DFT results

Compound & Space group & System & Theory & Remark & Substitution energy E_sub [eV] \\
\hline
hafnium(IV) nitride (Hf₃N₄) & I4₁/amd, no. 141 & Al incorporated on the Hf sublattice (4-fold site), 1 in 12 & LAK & doubtful: it includes the strain energy of another functional's geometry & 3.66 \\
Ga2Al3P4As & Cm & Pb substituting for Al (site 2 of 3), 1 in 9 & DFT (r2SCAN) & doubtful: it includes the strain energy of another functional's geometry & 2.71 \\
ilmenite-type LiNbO3 & R-3 & H substituting for O, 1 in 24 & r2SCAN+D3(BJ) & doubtful: it includes the strain energy of another functional's geometry & 4.99 \\
ordered GaAs₀.₇₅P₀.₂₅ & P4̄3m, no. 215 & Te incorporated on the P sublattice, 1 in 4 & DFT (PBEsol) & doubtful & 1.09 \\
rock-salt LaAs & Fm-3m & Zr substituting for La, 1 in 27 & DFT (PBEsol) & doubtful & 0.87 \\
strontium magnesium fluoride (SrMgF₄) & Cmc2₁, no. 36 & Na incorporated on the Mg sublattice, 1 in 4 & PET-OMat-S (machine-learned potential) & - & 5.71 \\
ordered W₀.₂₅Mo₀.₇₅N & Cm, no. 8 & Sn incorporated on the W sublattice (site 1 of 2), 1 in 4 & PET-OMAD-S (machine-learned potential) & doubtful & 3.98 \\
NiCuAl & P3m1, no. 156 & Pt incorporated on the Ni sublattice, 1 in 9 & DFT (PBE) & - & -0.76 \\
MoGeSi & I4mm, no. 107 & Nb incorporated on the Mo sublattice, 1 in 9 & DFT (PBE) & - & -0.14 \\
ordered Li₀.₅Na₀.₅AgO & C2/c, no. 15 & Co incorporated on the Li sublattice, 1 in 4 & RPBE & doubtful: it includes the strain energy of another functional's geometry & 2.85 \\
Sc₆NiTe₂ & P31m, no. 157 & Se incorporated on the Te sublattice, 1 in 6 & DFT (r2SCAN) & doubtful: it includes the strain energy of another functional's geometry & -0.47 \\
Ga3AlN4 & P3m1 & O substituting for N (site 3 of 4), 1 in 16 & MACE-MPA-0 (machine-learned potential) & - & -1.81 \\
LaRu2Si2 & I4/mmm & Ag substituting for Ru, 1 in 10 & DFT (PBE) & - & 1.51 \\
CuPt-ordered Ga₀.₅Al₀.₅As & - & Si incorporated on the Al sublattice, 1 in 7 & PET-OMAD-S (machine-learned potential) & - & 0.91 \\
beta-silicon nitride & - & C incorporated on the N sublattice (site 1 of 2), 1 in 16 & PBEsol+D3(BJ) & doubtful: it includes the strain energy of another functional's geometry & 3.95 \\
zinc-blende indium(III) arsenide & - & Zn incorporated on the In sublattice, 1 in 16 & DFT (LDA) & doubtful: it includes the strain energy of another functional's geometry & 0.45 \\